DFT results

We ran DFT (r2SCAN) on interstitial Cu at the Σ13 (510)[001] symmetric tilt grain boundary in diamond-cubic Si (q = 0, 1 solute atom per 1.51 nm²) (remark: not checked against measurements) and found that its ΔE_seg for the lowest-energy segregation site, bulk Si interstitial reference (negative = attractive) is -0.53 eV.